DFT results

Electrons in PrOI (P4/nmm) was studied in r2SCAN with spin–orbit coupling, where its Seebeck coefficient at 300 K and a carrier concentration of 1e+18 cm⁻³ equals -648 μV/K, its Seebeck coefficient at 300 K and a carrier concentration of 1e+19 cm⁻³ equals -450 μV/K, its Seebeck coefficient at 300 K and a carrier concentration of 1e+20 cm⁻³ equals -254 μV/K and its Seebeck coefficient at 300 K and a carrier concentration of 1e+21 cm⁻³ equals -87 μV/K.

Holes in AgScV2O7 (C2, #5) was studied in r2SCAN with spin–orbit coupling, where its Seebeck coefficient at 300 K and a carrier concentration of 1e+18 cm⁻³ equals 636 μV/K, its Seebeck coefficient at 300 K and a carrier concentration of 1e+19 cm⁻³ equals 438 μV/K, its Seebeck coefficient at 300 K and a carrier concentration of 1e+20 cm⁻³ equals 246 μV/K and its Seebeck coefficient at 300 K and a carrier concentration of 1e+21 cm⁻³ equals 91 μV/K.

Mobile electrons in pyrochlore Sn2Ta2O7 was studied in r2SCAN with spin–orbit coupling, where its Seebeck coefficient at 300 K and a carrier concentration of 1e+18 cm⁻³ equals -667 μV/K, its Seebeck coefficient at 300 K and a carrier concentration of 1e+19 cm⁻³ equals -470 μV/K, its Seebeck coefficient at 300 K and a carrier concentration of 1e+20 cm⁻³ equals -279 μV/K and its Seebeck coefficient at 300 K and a carrier concentration of 1e+21 cm⁻³ equals -111 μV/K.

Within r2SCAN with spin–orbit coupling, holes in DyPt3B (P4mm, #99) (remark: The undoped crystal's own electrons and holes change the coefficient by 10 μV/K or more up to 10²¹ per cm³ at 300 K, up to 10²¹ at 600 K and up to 10²¹ at 900 K, and the second set's often at heavier doping and lower temperature too. Those values, of which some even have their sign reversed, hang on the overlap, and on giving electrons and holes the same relaxation time. r2SCAN can close a real gap. In the DFT code and without spin-orbit coupling, HSE06 gives these bands no gap) is found to have a Seebeck coefficient at 300 K and a carrier concentration of 1e+18 cm⁻³ of -1 μV/K, a Seebeck coefficient at 300 K and a carrier concentration of 1e+19 cm⁻³ of -1 μV/K, a Seebeck coefficient at 300 K and a carrier concentration of 1e+20 cm⁻³ of 0 μV/K and a Seebeck coefficient at 300 K and a carrier concentration of 1e+21 cm⁻³ of 2 μV/K.

Within r2SCAN with spin–orbit coupling, mobile electrons in HgP2 (P6_3/mmc, #194) (remark: The undoped crystal's own electrons and holes change the coefficient by 10 μV/K or more up to 10¹⁹ per cm³ at 600 K and up to 10¹⁹ at 900 K, and the second set's often at heavier doping and lower temperature too. Those values hang on the gap, and on giving electrons and holes the same relaxation time. r2SCAN usually makes a gap too narrow. HSE06 gives these bands a gap of 0.27 eV) is found to have a Seebeck coefficient at 300 K and a carrier concentration of 1e+18 cm⁻³ of -512 μV/K, a Seebeck coefficient at 300 K and a carrier concentration of 1e+19 cm⁻³ of -317 μV/K, a Seebeck coefficient at 300 K and a carrier concentration of 1e+20 cm⁻³ of -144 μV/K and a Seebeck coefficient at 300 K and a carrier concentration of 1e+21 cm⁻³ of -40 μV/K.

Electrons in CaRh2Ge2 (I4/mmm) was studied in r2SCAN with spin–orbit coupling (remark: The undoped crystal's own electrons and holes change the coefficient by 10 μV/K or more up to 10²¹ per cm³ at 300 K, up to 10²¹ at 600 K and up to 10²¹ at 900 K, and the second set's often at heavier doping and lower temperature too. Those values, of which some even have their sign reversed, hang on the overlap, and on giving electrons and holes the same relaxation time. HSE06 gives these bands no gap), where its Seebeck coefficient at 300 K and a carrier concentration of 1e+18 cm⁻³ equals 0 μV/K, its Seebeck coefficient at 300 K and a carrier concentration of 1e+19 cm⁻³ equals 0 μV/K, its Seebeck coefficient at 300 K and a carrier concentration of 1e+20 cm⁻³ equals 0 μV/K and its Seebeck coefficient at 300 K and a carrier concentration of 1e+21 cm⁻³ equals 0 μV/K.

Within r2SCAN with spin–orbit coupling, mobile electrons in zinc carbodiimide (I-42d, #122) is found to have a Seebeck coefficient at 300 K and a carrier concentration of 1e+18 cm⁻³ of -460 μV/K, a Seebeck coefficient at 300 K and a carrier concentration of 1e+19 cm⁻³ of -266 μV/K, a Seebeck coefficient at 300 K and a carrier concentration of 1e+20 cm⁻³ of -101 μV/K and a Seebeck coefficient at 300 K and a carrier concentration of 1e+21 cm⁻³ of -27 μV/K.

Holes in Li2UO4 (Pnma) was studied in HSE06 with spin–orbit coupling (remark: The holes are so heavy that they may hop rather than move in bands, which the calculation assumes), where its Seebeck coefficient at 300 K and a carrier concentration of 1e+18 cm⁻³ equals 738 μV/K, its Seebeck coefficient at 300 K and a carrier concentration of 1e+19 cm⁻³ equals 540 μV/K, its Seebeck coefficient at 300 K and a carrier concentration of 1e+20 cm⁻³ equals 341 μV/K and its Seebeck coefficient at 300 K and a carrier concentration of 1e+21 cm⁻³ equals 145 μV/K.

Mobile electrons in BaGa2Te4 (Cccm, #66) was studied in r2SCAN with spin–orbit coupling (remark: The undoped crystal's own electrons and holes change the coefficient by 10 μV/K or more up to 10¹⁸ per cm³ at 900 K, and the second set's often at heavier doping and lower temperature too. Those values hang on the gap, and on giving electrons and holes the same relaxation time. r2SCAN usually makes a gap too narrow. HSE06 gives these bands a gap of 0.95 eV), where its Seebeck coefficient at 300 K and a carrier concentration of 1e+18 cm⁻³ equals -320 μV/K, its Seebeck coefficient at 300 K and a carrier concentration of 1e+19 cm⁻³ equals -141 μV/K and its Seebeck coefficient at 300 K and a carrier concentration of 1e+20 cm⁻³ equals -39 μV/K.

Within r2SCAN with spin–orbit coupling, holes in Ba5OSe4 (I4, #79) is found to have a Seebeck coefficient at 300 K and a carrier concentration of 1e+18 cm⁻³ of 538 μV/K, a Seebeck coefficient at 300 K and a carrier concentration of 1e+19 cm⁻³ of 344 μV/K, a Seebeck coefficient at 300 K and a carrier concentration of 1e+20 cm⁻³ of 182 μV/K and a Seebeck coefficient at 300 K and a carrier concentration of 1e+21 cm⁻³ of 78 μV/K.

Within HSE06 with spin–orbit coupling, mobile electrons in BaSrMgWO6 (F-43m, #216) is found to have a Seebeck coefficient at 300 K and a carrier concentration of 1e+18 cm⁻³ of -659 μV/K, a Seebeck coefficient at 300 K and a carrier concentration of 1e+19 cm⁻³ of -461 μV/K, a Seebeck coefficient at 300 K and a carrier concentration of 1e+20 cm⁻³ of -268 μV/K and a Seebeck coefficient at 300 K and a carrier concentration of 1e+21 cm⁻³ of -108 μV/K.

Mobile electrons in BaZr(PO4)2 (P-3m1, #164) was studied in HSE06 with spin–orbit coupling, where its Seebeck coefficient at 300 K and a carrier concentration of 1e+18 cm⁻³ equals -485 μV/K, its Seebeck coefficient at 300 K and a carrier concentration of 1e+19 cm⁻³ equals -290 μV/K, its Seebeck coefficient at 300 K and a carrier concentration of 1e+20 cm⁻³ equals -121 μV/K and its Seebeck coefficient at 300 K and a carrier concentration of 1e+21 cm⁻³ equals -26 μV/K.